Computed values

formula	space group	case	functional	remark	result
WBr* → W* + Br* on Si-terminated tetragonal WSi$_{2}$(112)	-	-	harmonic transition-state theory on r2SCAN+rVV10//rev-vdW-DF2	the same calculation in rev-vdW-DF2 missed its lab check on barriers	log10 of the rate constant of the forward reaction in s⁻¹ at 200 °C -1.7; log10 of the rate constant of the forward reaction in s⁻¹ at 300 °C 0.8; log10 of the rate constant of the forward reaction in s⁻¹ at 400 °C 2.5; base-10 logarithm of the per-site reverse rate constant in s⁻¹ at 300 °C and unit coverages 10.0
a-SiO$_{2}$ (4.1 OH/nm²)	-	band of the symmetric C-H stretch of CH3 bonded to Si (3 modes per cell) at the reacting site after the step O-H* + SiMe3Cl → O-SiMe3* + HCl, 1.5 nm² per periodic cell	r2SCAN+rVV10	not checked against measurements; one small patch, and a learned potential made the glass; the product may have lower forms	surface-normal component of the infrared intensity per cell 1.0 km/mol
gas-phase dissociative electron attachment e⁻ + Fe(chd)(CO)2 → Fe(chd)(CO)⁻ + CO	-	chd: 1,3-cyclohexadiene	ωB97M-V//ωB97X-D3(BJ)	not checked against measurements; the double hybrid and the other functionals disagree; a ground state's spin is unsure	thermochemical onset at 0 K 0.31 eV
gas-phase dissociative ionization e⁻ + Ru(cod)(CO) → Ru(cod)⁺ + CO + 2 e⁻	-	cod: 1,5-cyclooctadiene	r2SCAN-D4//ωB97X-D3(BJ)	not checked against measurements	thermochemical onset at 0 K 8.14 eV
amorphous In-Ga mixed oxide with a molar In-to-Ga ratio of 1:1	-	In atom (bonded to 5 O; to 6 O without the defect; 3.88 Å from the defect) at interstitial H (charge -1; as H on metal; nearest metals Ga at 1.7 Å, In at 2.0 Å, In at 2.7 Å, Ga at 3.0 Å and In at 3.6 Å)	LAK on r2SCAN geometries	such values missed their lab check, which had only other elements; a learned potential made the glass; usually not the lowest form at this charge	¹¹⁵In NQCC (C_Q) 138 MHz
the gas-phase protolysis NbCl5 + N2H4 → Nb(NH2NH)Cl4 + HCl	-	-	transition-state theory with Eckart tunneling on r2SCAN-D4//ωB97X-D3(BJ)	the same calculation in ωB97M-V missed its lab check on rates; overstated, as the saddle lies below the reactants	log10 of the bimolecular rate constant in cm³/(molecule·s) at 100 °C (high-pressure limit) -12.5; log10 of the bimolecular rate constant in cm³/(molecule·s) at 200 °C (high-pressure limit) -13.1; log10 of the bimolecular rate constant in cm³/(molecule·s) at 300 °C (high-pressure limit) -13.5; log10 of the bimolecular rate constant in cm³/(molecule·s) at 400 °C (high-pressure limit) -13.7
GaEt3 adsorbed on hydroxylated α-Al2O3(0001), with 15.3 bridging OH per nm²	-	molecular adsorption, coverage 0.73 nm⁻²	r2SCAN+rVV10	-	adsorption-induced deformation energy of the surface 0.21 eV; adsorbate preparation energy 0.59 eV; interaction energy of the deformed adsorbate and surface -2.09 eV; nonlocal dispersion contribution to the adsorption energy -0.59 eV
amorphous indium gallium zinc oxide with an atomic ratio of In:Ga:Zn = 10:1:1	-	O atom (neighbours In at 2.11 Å (which has 6 O), In at 2.12 Å (4 O), In at 2.20 Å (5 O), In at 2.20 Å (6 O); 2.68 Å from the defect) at an O vacancy holding one H (charge +1; as H on metal; the missing O was bonded to 4 In; nearest metals In at 2.2 Å, In at 2.2 Å, In at 2.3 Å, In at 2.3 Å and In at 3.4 Å)	HSE06 ΔSCF on r2SCAN geometries	not checked against measurements; a learned potential made the glass; without the cell's charged background, about 0.2 eV higher per unit of positive charge	XPS chemical shift ΔE$_{b}$ of the O 1s level relative to its mean in the defect-free film 0.21 eV
CH$_{2}$CHOH_ads on nickel (111)	-	-	rev-vdW-DF2	this method missed its lab check	ΔE$_{ads}$ (negative for stable adsorption) -1.07 eV; energy of formation from CH$_{4}$(g), H$_{2}$O(g) and H$_{2}$(g) 1.88 eV
pristine W(100)	-	one impact of a neutral 8 eV He atom, incident along the normal, on a line that passes 1.41 Å from W at the top and 1.74 Å from W at the top, slab at 0 K	r2SCAN molecular dynamics	one trajectory, not a mean	depth of the lowest point of the He trajectory below the topmost target atom (negative above it) 0.12 Å; projectile–W distance of closest approach 1.43 Å
perovskite (SrTiO$_{3}$)_8 containing 4 substitutional Ba at Sr positions	-	single SQS, fully relaxed, space group Cc, pseudocubic a ≤ b ≤ c	r2SCAN+rVV10	not checked against measurements; omits the quantum motion that keeps real SrTiO3 non-polar; includes local shifts around the defects	average polar displacement of Ti along a 0.071 Å; average polar displacement of Ti along b 0.071 Å; mean Ti polar displacement ⟨u$_{c}$⟩ 0.085 Å
indium gallium zinc oxide	R3m	Ca on the Zn site, ordered supercell, charge state 0, 1E+20 defects/cc, isotropic average	PBEsol (partly with r2SCAN force constants) + T-matrix and Boltzmann transport	the same calculation in r2SCAN missed its lab check; the real, disordered material conducts heat much less well	κ$_{lat}$ at 300 K with boundary scattering (L = 20 nm) 5.13 W/mK; κ$_{lat}$ at 300 K with boundary scattering (L = 100 nm) 8.93 W/mK; κ$_{lat}$ at 300 K with boundary scattering (L = 1000 nm) 15.0 W/mK
gaseous InCl2(OEt)⁺	-	doublet, cation of: dichloro(ethoxo)indium	ωB97X-D3(BJ)	the ion is at best metastable	zero-point energy 1.889 eV
3C-silicon carbide	-	Ti on the Si site, neutral defects at 1e20 cm⁻³	PBEsol (partly with r2SCAN force constants) + T-matrix and Boltzmann transport	the same calculation in r2SCAN missed its lab check; may not be converged in the phonon mesh; from a small supercell, whose images affect the defect strongly	κ$_{lat}$ at 300 K with boundary scattering (L = 20 nm) 30.6 W/mK; κ$_{lat}$ at 300 K with boundary scattering (L = 100 nm) 69.9 W/mK; κ$_{lat}$ at 300 K with boundary scattering (L = 1000 nm) 131 W/mK
clean In$_{2}$O$_{3}$(111) surface of the bixbyite phase	-	reaction In* + 3 Hacac(g) → In vacancy holding 3 H + In(acac)3(g) at a top In atom (originally bonded to 5 O), 1.78 nm² slab cell	r2SCAN+rVV10	this method missed its lab check on which materials etch	net reaction energy per atom removed -1.12 eV
scission of the Si-N bond of Si(NHSiH$_{3}$)(NH$_{2}$)$_{2}$-NHSiH$_{3}$ (a Si3N4 model cluster) by OH⁻ in aqueous solution	-	3 additional explicit H₂O, etchant at 1 mol L⁻¹, associative reaction path	r2SCAN-D4/SMD//B3LYP-D4	this method missed its lab check; ωB97M-V's Si-N barriers are far below those from measured etch rates	largest free energy barrier at 25 °C measured from the reactants or any preceding minimum 55.8 kJ/mol; log10 k (Eyring, per bond, k in s⁻¹, 25 °C, 1 M etchant) 3.0